{"formula": "ferroelectric orthorhombic hafnium(IV) oxide", "case": "lanthanum–zirconium defect pair (La_Hf–Zr_Hf), charge 0, spin 1/2, about C1 symmetry, nucleus: O with 3 Hf at 2.11 to 2.24 Å and 1 La at 2.43 Å, 4.66 Å from the atom with the most spin", "xc": "hybrid DFT (HSE06)", "remark": "a lower, rearranged state exists; the electron may be partly the host's own", "isotropic ¹⁷O hyperfine coupling a [MHz]": -3.76, "axial ¹⁷O hyperfine coupling b (A∥ = a + 2b) [MHz]": -2.95, "quadrupole coupling eQVzz/h of ¹⁷O [MHz]": -1.60, "field-gradient asymmetry η": 0.87, "net spin on the atom (in its Voronoi cell) [electrons]": 0.017, "net s spin on the atom (in its PAW sphere) [electrons]": 0.001}
{"formula": "α-aluminum(III) oxide", "case": "gallium–nitrogen defect pair (Ga_Al–N_O), charge 0, spin 1/2, about C1 symmetry, nucleus: O with 4 Al at 1.87 to 2.03 Å, 2.69 Å from the atom with the most spin", "xc": "PBEsol on HSE06 geometries", "isotropic ¹⁷O hyperfine coupling a [MHz]": -10.6, "axial ¹⁷O hyperfine coupling b (A∥ = a + 2b) [MHz]": -8.95, "quadrupole coupling eQVzz/h of ¹⁷O [MHz]": 2.26, "net spin on the atom (in its Voronoi cell) [electrons]": 0.054}